First-principles data

rhombohedral LaAlO3 in R-3c, Ti on Al's site, net spin 0 μB at charge +1 and 1 μB at charge 0 by HISS (remark: such barriers missed their lab check, and real ones can be far lower) → Marcus capture barrier (electron capture at charge +1) 0.12 eV, classical capture barrier from the configuration-coordinate curves (hole capture at charge 0) 2.32 eV, Marcus capture barrier (hole capture at charge 0) 2.14 eV
step Co(MeNC(Me)NMe)* → Co* + MeNC(Me)NMe* on the (0001) facet of Co, Me-amd: N,N'-dimethylacetamidinate by harmonic transition-state theory on RPBE//rev-vdW-DF2 (remark: the saddle has no imaginary mode on a rigid slab) → log10 of the forward rate constant in s⁻¹ (200 °C) 11.2, log10 of the forward rate constant in s⁻¹ (300 °C) 11.5, log10 of the forward rate constant in s⁻¹ (400 °C) 11.7, log10 of the backward rate constant in s⁻¹ (300 °C, per site at unit coverages) 11.0
a-In2O3, O atom (of those within 4 Å) whose 1s level changes most at an O vacancy holding one H (charge +1) by LAK on r²SCAN geometries (remark: such values missed their lab check; a learned potential made the glass; some sites include a lasting rearrangement of the glass) → size of the quadrupole coupling C_Q of ¹⁷O (mean over 21 sites) 3.24 MHz, size of the quadrupole coupling C_Q of ¹⁷O (lowest of 21 sites) 0.98 MHz, size of the quadrupole coupling C_Q of ¹⁷O (highest of 21 sites) 5.62 MHz, scatter (1σ) of the size of the quadrupole coupling C_Q of ¹⁷O (over 21 sites) 1.45 MHz, size of the quadrupole coupling C_Q of ¹⁷O (mean over the 10 sites where it's bonded to 3 In) 4.58 MHz, size of the quadrupole coupling C_Q of ¹⁷O (mean over the 11 sites where it's bonded to 4 In) 2.02 MHz
B3-type AlN with cation-site occupancies of 12.5% Be and 12.5% Ti, fully relaxed, single Al36Be6Ti6N48 SQS by r²SCAN+rVV10 → mean Bader charge of Al 2.49 e, mean Bader charge of Ti 2.02 e, mean Bader charge of Be 1.73 e, mean Bader charge of N -2.34 e
4H-SiC in P63mc, C on Si's site next to Cl on C's site, on the hexagonal site of C and the quasi-cubic site of Si, net spin 0 μB at charge +3 and 1 μB at charge +2, in a metastable form at charge +2 by HSE06 → transition level above valence band (+3/+2) 0.95 eV, transition level below conduction band (+3/+2) 2.19 eV
platinum, substitutional Rh (Rh_Pt) by PBEsol (remark: this method missed its lab check) → relaxation volume -1.5 Å³, slope of the formation energy with tensile biaxial strain in the (111) plane 21 meV/%, slope of the formation energy with tensile strain under uniaxial stress along [100] 5 meV/%
AlN(0001) with 75% of the surface Al atoms terminated by OH and 25% by H2O, after adsorption of 8.0 HCl/nm², in-plane supercell area: 1.00 nm2 by r²SCAN+rVV10 (remark: a rebuilt layer, which a real surface needn't reach; the polar slab has an unscreened field; the starting surface has a lower form) → shift of the vacuum level from the unmodified surface (against the potential deep in the slab) 1.52 eV
free-standing (001) slab of antipolar orthorhombic (Pbca) Hf0.5Zr0.5O2 with 6 cation layers, indexed on a 10.0 × 5.2 × 5.1 Å cell, Hf and Zr in alternate planes, bare, doped with 1 Ti for Hf per 53 Å² cell, dopants in the middle layers by r²SCAN+rVV10 (remark: not checked against measurements) → mean change on doping in the bond vectors of cation layer 1 (counted from the surface, mean of both faces) 0.01 Å, mean change on doping in the bond vectors of cation layer 2 (counted from the surface, mean of both faces) 0.03 Å, mean change on doping in the bond vectors of cation layer 3 (counted from the surface, mean of both faces) 0.04 Å
anatase titanium dioxide in I41/amd, N on the O site (N_O), total magnetic moment 1 μB for q = +6 and 0 μB for q = +5, metastable configuration at q = +5 by HISS (remark: it has rearranged away from the named sites; one charge is never the lowest (negative U); an unsure charge correction; this method missed its lab check) → transition level above valence band (+6/+5) 2.29 eV, transition level below conduction band (+6/+5) 2.17 eV
amorphous In-Ga-Zn oxide (In:Ga:Zn = 2:3:1), hydroxyl's O at interstitial H (charge +1) by r²SCAN with a full core hole (remark: such values missed their lab check; a learned potential made the glass; some sites aren't minima in HSE06; some sites include a lasting rearrangement of the glass) → centroid of the O K-edge absorption (over 528 to 548 eV, with 1 eV broadening, calibrated to ZnO's measured peak, mean over the 3 sites where it's bonded to 1 In and 2 Ga) 539.94 eV, centroid of the O K-edge absorption (over 528 to 548 eV, with 1 eV broadening, calibrated to ZnO's measured peak, mean over the 4 sites where it's bonded to 1 In, 1 Ga and 1 Zn) 539.41 eV, shift of the onset of the O K-edge absorption (relative to the same atom without the defect, mean over 34 sites) 1.93 eV, shift of the onset of the O K-edge absorption (relative to the same atom without the defect, lowest of 34 sites) 1.22 eV, shift of the onset of the O K-edge absorption (relative to the same atom without the defect, highest of 34 sites) 2.57 eV, scatter (1σ) of the shift of the onset of the O K-edge absorption (over 34 sites) 0.34 eV
h-BN-like ZnO with 2.08% Ge and 2.08% compensating vacancies on the cation sublattice, constrained to be planar, fully relaxed, single Zn46GeO48 SQS by r²SCAN+rVV10 → effective coordination number of Zn 4.4, mean bond length of Zn 2.020 Å, effective coordination number of Ge 4.7, mean bond length of Ge 1.839 Å, effective coordination number of O 4.3, mean bond length of O 2.013 Å
gaseous NbCl5(NCMe), name: (acetonitrile)pentachloroniobium by ωB97M-V//ωB97X-D3(BJ) → Nb 4d share of the extra electron's orbital in the fragmented anion 67 %, Cl 3p share of the extra electron's orbital in the fragmented anion 27 %, share of the extra electron's orbital in the fragmented anion that lies outside the free atoms' occupied shells 6 %, root-mean-square radius of the extra electron's orbital in the fragmented anion 1.6 Å
polar orthorhombic hafnium oxide in Pca21, Si–O complex (Si_Hf–O_i), charge +1, spin 1/2, about C1 symmetry, nucleus: O with 1 O at 1.31 Å and 2 Hf at 2.25 to 2.26 Å, 1.31 Å from the atom with the most spin by HSE06 (remark: the electron may be partly the host's own) → isotropic ¹⁷O hyperfine coupling a -25.3 MHz, axial ¹⁷O hyperfine coupling b (A∥ = a + 2b) -54.2 MHz, quadrupole coupling eQVzz/h of ¹⁷O -15.4 MHz, field-gradient asymmetry η 0.74, net spin on the atom (in its Voronoi cell) 0.293 electrons, net s spin on the atom (in its PAW sphere) 0.005 electrons
monoclinic ZrO2 in P21/c, Nb on Zr's site next to Sc on Zr's site, charge +1, spin 1/2, about C1 symmetry, nucleus: Zr with 7 O at 2.06 to 2.26 Å, 2.26 Å from the atom with the most spin by r²SCAN on HSE06 geometries (remark: a lower, rearranged state exists) → quadrupole coupling eQVzz/h of ⁹¹Zr -31.0 MHz, net spin on the atom (in its Voronoi cell) -0.013 electrons
amorphous In-Ga-O with In:Ga = 3:1, Ga atom (bonded to 5 O; 3.98 Å from the defect) at interstitial H (charge +1; as a hydroxyl; nearest metals In at 2.6 Å, In at 2.6 Å, In at 2.6 Å, In at 2.8 Å and In at 3.2 Å) by r2SCAN (remark: such values missed their lab check; a learned potential made the glass; includes a lasting rearrangement of the glass) → quadrupole coupling C_Q of ⁷¹Ga 21.7 MHz, field-gradient asymmetry η 0.39
α-quartz silica in P3221, S–O complex (S_O–O_i), energetically preferred configuration in each charge state by DD-r²SCAN (remark: not checked against measurements) → transition level above valence band (0/-2) 6.95 eV, pressure coefficient of the transition level's height above the valence band (0/-2) 59 meV/GPa, pressure coefficient of the transition level's depth below the conduction band (0/-2) 70 meV/GPa
HfSiO4 in I41/amd, Zn on Hf's site, charge -1, spin 1/2, about Cs symmetry, nucleus: O with 1 Si at 1.67 Å and 1 Hf at 2.16 Å, with the most spin by HSE06 (remark: this charge is never the stable one) → isotropic ¹⁷O hyperfine coupling a -49.5 MHz, axial ¹⁷O hyperfine coupling b (A∥ = a + 2b) -115 MHz, quadrupole coupling eQVzz/h of ¹⁷O -12.8 MHz, field-gradient asymmetry η 0.66, net spin on the atom (in its Voronoi cell) 0.740 electrons, net s spin on the atom (in its PAW sphere) 0.012 electrons
abstraction reaction RuH2(PF3)4 + H → RuH(PF3)4 + H2 in the gas phase by PW6B95-D3(BJ)//ωB97X-D3(BJ) (remark: the same calculation in ωB97M-V missed its lab check on transition metals' reaction enthalpies) → reaction enthalpy at 298 K -119.8 kJ/mol
regular near-interface Ge-Ge bond in a nitrided-GeO2/Ge(001) stack, 1.1 Å into the Ge from interface 2, at a site bonded to 3 Ge + 1 N by HSE06 (remark: one site in one model; its rebonding leaves an atom further out short of a bond; this method missed its lab check) → effective correlation energy U (charge +1) -1.37 eV
reaction TiCpCl3(g) + 2 SiCl4(g) + 13 H2(g) → TiSi2(s) + 5 CH4(g) + 11 HCl(g) by RPBE//rev-vdW-DF2 (remark: this method missed its lab check, putting depositions too far uphill) → electronic reaction energy 1.84 eV, reaction free energy with each gas at 1 bar (200 °C) 2.16 eV, reaction free energy with each gas at 1 bar (300 °C) 2.00 eV, reaction free energy with each gas at 1 bar (400 °C) 1.86 eV
gallium arsenide, Si–vacancy complex (Si_As–V_As), spin state with total moment 0 μB for defect charge +2 and 1 μB for defect charge +1 by r2SCAN (remark: one charge is never the lowest (negative U); such barriers missed their lab check, and real ones can be far lower) → classical capture barrier from the configuration-coordinate curves (hole capture at charge +1) 0.05 eV, Marcus capture barrier (hole capture at charge +1) 0.03 eV
otherwise clean InP(111)A 2×2 surface, reaction AsH3(g) + Cl* → AsH2* + HCl(g) (exchange with a surface group; the molecule's H atom bonds to the surface group's Cl atom, and the rest of the molecule stays on the surface) at a surface In atom, H on an adjacent P, 1.80 nm² surface cell by transition-state theory on rev-vdW-DF2//r²SCAN+rVV10 (remark: not checked against measurements; the barrier may be largely the molecule's release from another site; the products lie above the transition state; the saddle may be that of another motion) → log10 of the rate of crossing the barrier in s⁻¹ (from the gas at 1 Torr, per free site, 400 °C) -1.5, log10 of the rate of crossing the barrier in s⁻¹ (from the gas at 1 Torr, per free site, 550 °C) -0.6, log10 of the rate of crossing the barrier in s⁻¹ (from the gas at 1 Torr, per free site, 700 °C) 0.1, log10 of the rate constant of crossing the barrier in s⁻¹ (from the adsorbed state, 400 °C) 5.6, log10 of the rate constant of crossing the barrier in s⁻¹ (from the adsorbed state, 550 °C) 6.9, log10 of the rate constant of crossing the barrier in s⁻¹ (from the adsorbed state, 700 °C) 7.9
Al2O3 on GaN(0001), Ga atom (bonded to 3 N at 1.91 to 1.93 Å and 1 O at 1.99 Å; 3.9 Å from the defect's centre; 0.9 Å into the GaN from the interface at the Ga face (0001) of GaN) at an O vacancy with added H (charge +3; 2.7 Å into the amorphous Al2O3 from the interface at the Ga face (0001) of GaN) in a stack by r²SCAN ΔSCF on HSE06 geometries (remark: atoms' shifts narrowly missed their lab check; one small model of the interface; the glass has partly ordered; includes a wider rearrangement of the stack; atoms move off their sites; the passivant doesn't stay bonded at the defect) → core-level Ga 2p binding-energy shift (relative to the same atom without the defect) 1.18 eV
zinc blende AlN with Mg on 25% of the cation sites and Ge on 25% of the cation sites, stress-free, one quasi-random Al24Mg12Ge12N48 cell by r2SCAN (remark: not checked against measurements) → lattice constant a 4.463 Å